Simulation summary

Calculations on hexagonal Nb3S4 (10-10) grown on fcc Au (110) with r2SCAN+rVV10 yield a work of separation W_sep of 1.54 J/m², a shortest interatomic distance across the interface of 2.52 Å and a contact potential difference Φ(Nb3S4) − Φ(Au) of -1.43 eV. Calculations on hexagonal Hf (10-11) grown on tetragonal Ta5Ge3 (110) with r2SCAN+rVV10 yield a work of separation W_sep of 4.06 J/m², a shortest interatomic distance across the interface of 2.68 Å and a contact potential difference Φ(Hf) − Φ(Ta5Ge3) of -0.0903 eV. Calculations on CaFI/arsenene bilayer with r2SCAN+rVV10 yield an E_bind of 9.94 meV/Å^2, an interlayer distance of 3.81 Å and an interfacial dipole of -0.119 eV. Calculations on the interface of GaAsP (P fraction 0.25) with AlAs, strained to AlAs (001) with HSE06 with spin–orbit coupling yield a band offset CBM(AlAs) − CBM(GaAs0.75P0.25) of -0.0104 eV, a band offset VBM(GaAs0.75P0.25) − VBM(AlAs) of 0.535 eV, a calculated band gap Eg of GaAs0.75P0.25 of 1.47 eV and a calculated band gap Eg of AlAs of 1.99 eV. Calculations on CoMn3Si4 (space group R3) with r2SCAN meta-GGA yield a shear modulus of elasticity of 107 GPa and a tensile modulus of 269 GPa. Calculations on Hf2Y2O5Se2 (space group I4/mmm) with r2SCAN+rVV10 yield a shear modulus of elasticity of 57 GPa and a tensile modulus of 149 GPa. Calculations on MoSe2/SiH bilayer with HSE06 with r2SCAN's spin-orbit shift yield a calculated band gap Eg of SiH of 2.91 eV and a calculated band gap Eg of MoSe2 of 1.79 eV. With r2SCAN+rVV10, we obtain for trigonal Te (10-10) grown on monoclinic As2Te3 (201) a work of separation W_sep of 0.251 J/m², a shortest interatomic distance across the interface of 3.45 Å and an interfacial dipole of 0.0651 eV.